When BeZn3S4 (P3m1) (+2% biaxial strain in the (11-20) plane, other dimensions held) is calculated with PBEsol, the hole mass (harmonic mean over directions) is 0.497 m_e, the energy relative to the unstrained cell is 7.781 meV/atom and the mean in-plane stress, positive in tension is 3.596 GPa.
We ran rev-vdW-DF2 on Ga4Cl7 (R-3m) (under 2 GPa pressure) and found that its hole mass (harmonic mean over directions) is 2.427 m_e.
We ran PBEsol on sodium tetrafluoroscandate (P-6) (+2% biaxial strain parallel to (11-20), zero out-of-plane strain) (remark: doubtful) and found that its hole mass (harmonic mean over directions) is 5.964 m_e.
We ran optB88-vdW on phosphorus(III) chloride (R-3) (under 1 GPa pressure) and found that its hole mass (harmonic mean over directions) is 1.695 m_e.